Computed values

HSE06 run on cubic yttrium oxide, Zn_{i} defect (remark: a lower state may be missing; the guest may have taken a host atom's site; a further charge may be stable; this method missed its lab check) finished: q_min (lowest stable charge state) = -2 e
DD-RSH-CAM run on α-Si3N4 (space group P31c), interstitial B (remark: a lower state may be missing; a charge may not be stable; a further charge may be stable; the carriers may be the host's own; this method missed its lab check) finished: q_min (lowest stable charge state) = -5 e
HSE06 run on Cu2O (space group Pn-3m), Ta on Cu's site finished: q_min (lowest stable charge state) = -1 e
r²SCAN with HSE06 band edges run on hexagonal lanthanum oxide (space group P-3m1, #164), Mo_{La} defect (remark: a charge may not be stable) finished: q_min (lowest stable charge state) = -3 e
DD-RSH-CAM run on α-quartz silica, Pt_{i} defect (remark: a lower state may be missing; a further charge may be stable; this method missed its lab check) finished: q_min (lowest stable charge state) = -4 e
HSE06 run on sinoite (disilicon dinitride oxide), B_{i} defect (remark: a lower state may be missing; the carriers may be the host's own; a charge may not be stable; this method missed its lab check) finished: q_min (lowest stable charge state) = -3 e
HSE06 run on zinc-blende boron nitride, P_{i} defect (remark: a lower state may be missing; a further charge may be stable; this method missed its lab check) finished: q_min (lowest stable charge state) = -1 e
DD-RSH-CAM run on 2H-WS2 (space group P63/mmc), Ag on W's site (remark: a lower state may be missing) finished: q_min (lowest stable charge state) = -2 e
HSE06 run on zinc-blende GeSi (space group F-43m, #216), Sr_{Si} defect (remark: a charge may not be stable) finished: q_min (lowest stable charge state) = -2 e
HSE06 run on Ge, gadolinium substitutional (remark: this method missed its lab check) finished: q_min (lowest stable charge state) = -1 e
HSE06 run on alpha-tin monoxide, Mg_{i} defect (remark: a lower state may be missing; a further charge may be stable; this method missed its lab check) finished: q_min (lowest stable charge state) = 0.00 e
r²SCAN with HSE06 band edges run on cubic SrTiO3 (space group Pm-3m), Zn on Sr's site finished: q_min (lowest stable charge state) = 0.00 e
HSE06 run on 2H-molybdenum disulfide (space group P63/mmc, #194), F_{S} defect (remark: a charge may not be stable; this method missed its lab check) finished: q_min (lowest stable charge state) = -1 e
DD-RSH-CAM run on PZT 50/50 (space group R3m, #160), Nb_{Zr} defect (remark: the carriers may be the host's own; a charge may not be stable; this method missed its lab check) finished: q_min (lowest stable charge state) = -1 e
HSE06 run on cubic boron arsenide, Cr_{i} defect (remark: a lower state may be missing; this method missed its lab check) finished: q_min (lowest stable charge state) = 0.00 e
DD-RSH-CAM run on 4H-silicon carbide, Cr_{C} defect, on the 2a site with 4 Si neighbours at a mean 1.89 Å (remark: a charge may not be stable; this method missed its lab check) finished: q_min (lowest stable charge state) = -1 e